First-principles data

At the r²SCAN+rVV10 level, orthorhombic Rb4P3 (space group Cmcm) shows a number of 4p electrons per rubidium atom in filled states of 6.0, a centroid of the occupied Rb 4p PDOS (E_VBM = 0) of -12.50 eV, a number of 3p electrons per phosphorus atom in filled states of 4.1 and a centroid of the occupied P 3p PDOS (E_VBM = 0) of -2.26 eV. According to DFT (r2SCAN), monoclinic KGa2VO6 (space group C2/c) has a number of 3d electrons per vanadium atom in filled states of 2.9, a centroid of the occupied V 3d PDOS (E_VBM = 0) of -3.38 eV, a number of 2p electrons per oxygen atom in filled states of 4.9 and a centroid of the occupied O 2p PDOS (E_VBM = 0) of -2.17 eV.